Computed values

compound & case & theory & remark & result \\
\hline
Si(100)-p(2×2) (clean, buckled dimers) & band of the Si-N stretch of N bonded to two C and Si (mixed with the motion of the slab's own bonds; one mode per cell) at the reacting site after the step Hf(NEtMe)4 → Hf(NEtMe)3* + NEtMe*, cell area 1.2 nm² & r2SCAN+rVV10 & the product may have lower forms & harmonic wavenumber 671 cm-1; harmonic wavenumber with D in place of H 612 cm-1 \\
NH₂/NH-terminated β-Si₃N₄(0001) (6.0 NH₂ nm⁻², 6.0 NH nm⁻²) & band of the antisymmetric N-C stretch of CH3 bonded to N (mixed with the rock of CH3 bonded to N; one mode per cell) at the reacting site after the step N-H* + HfCp(NMe2)3 → N-Hf(C5H5)(NMe2)2* + HNMe2, cell area 1.5 nm² & r2SCAN+rVV10 & such values missed their lab check in r2SCAN+rVV10; the product may have lower forms & harmonic wavenumber 1163 cm-1 \\
α-cristobalite SiO2(101) with 4.9 single silanols per nm² & band of the antisymmetric C-H stretch of CH3 bonded to Si (2 modes per cell) at the reacting site after the step O-H* + SiMe2(NMe2)2 → O-SiMe(NMe2)2* + CH4, 1.6 nm² cell & rev-vdW-DF2 & such values missed their lab check in r2SCAN+rVV10; the product may have lower forms & harmonic wavenumber (intensity-weighted mean) 3010 cm-1 \\
monoclinic hafnium oxide & Sr replacing Hf adjacent to N replacing O, charge +2, at a 3-fold site of O, C1 symmetry, local vibrational mode: the highest of 2, mainly a stretch of O-N & r2SCAN & its lab check passed, but had no case like this & harmonic wavenumber 1118 cm-1; harmonic wavenumber (96-site cell, one k-point) 1134 cm-1; harmonic wavenumber (¹⁵N in place of ¹⁴N at the defect's N) 1095 cm-1; harmonic wavenumber (¹⁸O in place of ¹⁶O at an O 1.34 Å from the defect's N) 1098 cm-1 \\
clean (110) surface of molybdenum & band of the Hf-Cl stretch of Cl bonded to Hf (one mode per cell) at the reacting site after the step HfCl4 → HfCl3* + Cl*, cell area 1.1 nm² & rev-vdW-DF2 & such values missed their lab check in r2SCAN+rVV10; the product may have lower forms & harmonic wavenumber 355 cm-1 \\
sapphire (alumina) & H interstitial adjacent to Zn replacing Al, charge 0, C1 symmetry, local vibrational mode: the 3rd highest of 3, a bend or wag of H across its bond to O & HSE06 at r2SCAN's lattice & - & harmonic wavenumber 1023 cm-1 \\